DFT results

slab model of the tetragonal Hf0.5Zr0.5O2 (001) surface (P42/nmc, free-standing, 8 cation layers), indexed on a 3.6 × 3.6 × 5.2 Å cell, Hf and Zr in alternate planes, in-plane lattice relaxed, with areas as cut, bare
functional: r2SCAN+rVV10
remark: not checked against measurements; the film left that phase as it relaxed, and what it became depends on the search
average Bader charge on the cations of cation plane 1, counting inwards from the surface (mean of the two sides): 2.61 e
average Bader charge on the cations of cation plane 2, counting inwards from the surface (mean of the two sides): 2.65 e
average Bader charge on the cations of cation plane 3, counting inwards from the surface (mean of the two sides): 2.66 e
average Bader charge on the cations of cation plane 4, counting inwards from the surface (mean of the two sides): 2.66 e

a free-standing (001) film of 6 cation layers cut from polar orthorhombic (Pca21) ZrO2, polar axis c, with 1 × (F⁻ added on the positive face and H⁺ added on the negative face) per 27 Å² cell
functional: r2SCAN+rVV10
remark: not checked against measurements
mean QTAIM charge of the cations in cation plane 1 from the surface at the positive end of the polarization: 2.65 e
mean QTAIM charge of the cations in cation plane 2 from the surface at the positive end of the polarization: 2.68 e
mean QTAIM charge of the cations in cation plane 3 from the surface at the positive end of the polarization: 2.68 e
mean QTAIM charge of the cations in cation plane 4 from the surface at the positive end of the polarization: 2.68 e
mean QTAIM charge of the cations in cation plane 5 from the surface at the positive end of the polarization: 2.68 e
mean QTAIM charge of the cations in cation plane 6 from the surface at the positive end of the polarization: 2.63 e

slab model of the tetragonal HfO2 (112) surface (P42/nmc, free-standing, 8 cation layers), indexed on a 3.6 × 3.6 × 5.2 Å cell, at -3% biaxial strain, bare
functional: r2SCAN+rVV10
remark: not checked against measurements; it may have no barrier to the lower form; only metastable
average Bader charge on the cations of cation plane 1, counting inwards from the surface (mean of the two sides): 2.61 e
average Bader charge on the cations of cation plane 2, counting inwards from the surface (mean of the two sides): 2.62 e
average Bader charge on the cations of cation plane 3, counting inwards from the surface (mean of the two sides): 2.67 e
average Bader charge on the cations of cation plane 4, counting inwards from the surface (mean of the two sides): 2.65 e